interstitial H near the interface of GeO2 on Ge(001), 1.7 Å into the amorphous GeO2 from interface 1, bonded to 1 O at charge +1, bonded to 1 H at charge -1 by HSE (remark: one site in one model; one charge is only metastable; the H stays a proton, with its electrons on the stack's own atoms; this method missed its lab check) -> trap energy E_T − E_V for the +1/0 transition, referenced to the Ge valence band 0.73 eV, (+1/0) charge transition level below the CBM of Ge -0.07 eV, thermodynamic transition level ε(+1/0) relative to the valence band maximum of amorphous GeO2 4.23 eV, conduction band minimum of amorphous GeO2 minus the (+1/0) charge transition level 0.95 eV